tetragonal In3Pd12W (space group P4/mmm, no. 123), V_Pd[0] center (site 3 of 5), 32-atom cell by r2SCAN → avg. 1NN radial relaxation around the defect (+ outward, − inward) -0.018 angstrom, maximum host-atom displacement 0.039 angstrom
monoclinic AgLaSe3Sr (space group C2/m, no. 12), Ag_La[0] center, 36-atom cell by PBEsol → avg. 1NN radial relaxation around the defect (+ outward, − inward) -0.028 angstrom, maximum host-atom displacement 0.736 angstrom
tetragonal Al4MoNbNi2 (space group P-4m2, no. 115), Ni_Al[0] center (next to 4 Al, 4 Nb and 4 Ni), 32-atom cell by r2SCAN → avg. 1NN radial relaxation around the defect (+ outward, − inward) -0.042 angstrom, maximum host-atom displacement 0.065 angstrom
quadruple perovskite CdCu3Fe4O12, V_Fe[0] center, 40-atom cell by r2SCAN → avg. 1NN radial relaxation around the defect (+ outward, − inward) 0.178 angstrom, maximum host-atom displacement 0.446 angstrom
Cd2Zn2S3Se (space group R3m), neutral S vacancy (next to 4 Cd), 32-atom cell by r2SCAN → avg. 1NN radial relaxation around the defect (+ outward, − inward) -0.374 angstrom, maximum host-atom displacement 0.481 angstrom
tetragonal As5Ca8S (space group I-4, no. 82), V_As[0] center (site 2 of 2), 28-atom cell by r2SCAN → avg. 1NN radial relaxation around the defect (+ outward, − inward) 0.121 angstrom, maximum host-atom displacement 0.209 angstrom
tetragonal MnPt2Ta (space group P4/mmm, no. 123), V_Ta[0] center, 32-atom cell by r2SCAN → avg. 1NN radial relaxation around the defect (+ outward, − inward) -0.029 angstrom, maximum host-atom displacement 0.087 angstrom
Ga3Al3NAs5 (space group Pm), neutral N-on-Ga antisite (site 1 of 3), 24-atom cell by r2SCAN → avg. 1NN radial relaxation around the defect (+ outward, − inward) -0.243 angstrom, maximum host-atom displacement 0.299 angstrom
orthorhombic BiGaSr (space group Pnma, no. 62), Ga_Bi[0] center, 24-atom cell by r2SCAN → avg. 1NN radial relaxation around the defect (+ outward, − inward) -0.127 angstrom, maximum host-atom displacement 0.409 angstrom
BaNi3Zn2 (space group P6/mmm), neutral Ba vacancy, 36-atom cell by r2SCAN → avg. 1NN radial relaxation around the defect (+ outward, − inward) 0.039 angstrom, maximum host-atom displacement 1.277 angstrom
trigonal Cd5HgSe3Te3 (space group P3m1, no. 156), V_Te[0] center (site 2 of 3), 36-atom cell by HSE06 → avg. 1NN radial relaxation around the defect (+ outward, − inward) -0.194 angstrom, maximum host-atom displacement 1.972 angstrom
rhombohedral ORb2 (space group R-3m, no. 166), V_Rb[0] center (site 2 of 2), 24-atom cell by PBEsol → avg. 1NN radial relaxation around the defect (+ outward, − inward) 0.032 angstrom, maximum host-atom displacement 0.784 angstrom
K6CdTe4 (space group P63mc), neutral K vacancy (9-fold site), 44-atom cell by r2SCAN → avg. 1NN radial relaxation around the defect (+ outward, − inward) -0.083 angstrom, maximum host-atom displacement 0.380 angstrom
rhombohedral Fe8Sc3Ti (space group R3m, no. 160), V_Fe[0] center (site 4 of 4), 36-atom cell by r2SCAN (remark: doubtful) → avg. 1NN radial relaxation around the defect (+ outward, − inward) -0.013 angstrom, maximum host-atom displacement 0.081 angstrom
tetragonal Ca2Cu4Ge3Zn (space group P-4m2, no. 115), Zn_Ca[0] center, 30-atom cell by PBEsol → avg. 1NN radial relaxation around the defect (+ outward, − inward) -0.006 angstrom, maximum host-atom displacement 0.180 angstrom
V2Co2Zn (space group P4/mbm), neutral V-on-Zn antisite, 30-atom cell by r2SCAN → avg. 1NN radial relaxation around the defect (+ outward, − inward) -0.011 angstrom, maximum host-atom displacement 0.054 angstrom